Simulation summary

1. monoclinic CdGe$_{2}$O$_{4}$Pt (space group Cm, monoclinic): GGA-PBE density of states within about 0.2 eV of the Fermi energy 0.240 states/eV per atom
2. rhombohedral SbSnSr (space group R3, rhombohedral): AM05 (remark: doubtful: it includes the strain energy of another functional's geometry) heat of formation -0.43 eV atom⁻¹
3. MgRhAs2 (space group R3m): GGA-PBE volume per atom 23.9 Å³ per atom
4. MgZr2P3Cl (space group P4/mmm): GGA-PBEsol (remark: without LO-TO splitting) highest Γ-point phonon frequency 352 cm⁻¹
5. trigonal Cu$_{2}$InO$_{4}$Sc (space group P$\bar{3}$m1, trigonal), +1.5% (11$\bar{2}$0) biaxial strain: GGA-PBE calculated bandgap energy 0.51 eV
6. rhombohedral V$_{2}$O$_{3}$ (divanadium trioxide) (space group R$\bar{3}$m, rhombohedral), (0001) biaxial strain, ε$_{∥}$ = +1.6%, ε$_{⊥}$ = 0: GGA-PBEsol calculated bandgap energy 0.00 eV [measured: unstrained V2O3 (phase not stated): band gap = 0.66 eV (70 K)]
7. Sn5Mg3O8 (space group P4mm): rev-vdW-DF2 volume per atom 17.7 Å³ per atom
8. AgFeSbO4 (space group P4322): r²SCAN highest spin moment of any atom 3.660 Bohr magnetons
9. tetragonal Hg$_{2}$SeTe (space group P$\bar{4}$m2, tetragonal), -1.5% uniaxial strain parallel to [001]: Stillinger-Weber (force field) volume per atom 30.7 Å³ per atom
10. orthorhombic C$_{2}$NiY (space group Amm2, orthorhombic): r²SCAN (remark: doubtful: it includes the strain energy of another functional's geometry) heat of formation -0.50 eV atom⁻¹
11. hexagonal BCIn (space group P$\bar{6}$m2, hexagonal): rev-vdW-DF2 (remark: doubtful) density of states within about 0.2 eV of the Fermi energy 0.243 states/eV per atom
12. AlBP2 (space group P3m1), +2% biaxial strain in the (0001) plane: r²SCAN orientationally averaged effective hole mass (harmonic average) 0.417 mₑ, E$_{strained}$ − E$_{unstrained}$ 9.226 meV atom⁻¹, average in-plane normal stress (+ tensile, − compressive) 4.559 GPa